DFT results

| Formula | Symmetry | System | Method | Remark | Result |
|---|---|---|---|---|---|
| ordered Sn₁.₅Si₁.₅N₄ | P6̄ | In_Si defect, 1 in 6 | GGA-PBEsol | - | highest spin magnetic moment among all atomic sites 0.144 μ_B |
| BiSbSe3 | R3m | - | optB86b-vdW | doubtful: it includes the strain energy of another functional's geometry | ΔEf -0.33 eV/atom |
| famatinite-type Cu₃SbSe₄ | - | S_Se defect, 1 in 16 | PBE+D3(BJ) | doubtful: it includes the strain energy of another functional's geometry | substitution energy E_sub -0.32 eV |
| IrCo₂Pt | I4̄m2 | - | SevenNet-l3i5 (machine-learned potential) | - | stiffness matrix element C44 142.8 GPa; ν_VRH 0.364 |
| Ti₃NbN₄ (100) | I4/mmm | 4.3 Å film | optB88-vdW | - | work function 3.11 eV |
| CV₂ | - | thin film exposing the (101̄0) face, about 10 Å thick, with W for the outermost V | optB86b-vdW | - | work function 4.29 eV |
| ordered Zr₀.₅Ti₀.₅Si (010) | Pmc2₁ | 5.1 Å film | GGA-PBEsol | - | average nearest-neighbor distance 2.508 Å; separation of the film's two opposite outermost atomic planes 4.207 Å; min. internuclear distance 2.391 Å |
| L12 Ag₃In (111) | - | 9.6 Å film | PBEsol+SOC | doubtful | average DOS within approximately ±0.2 eV of the Fermi level 0.407 states/eV per atom |